Simulation summary

HfRu2Si (P4/mmm); GGA-PBEsol (remark: doubtful: the cell and its end members may not have kept one structure); ΔE_mix vs. Pm-3m RuSi and Pm-3m RuHf: -17.16 meV atom⁻¹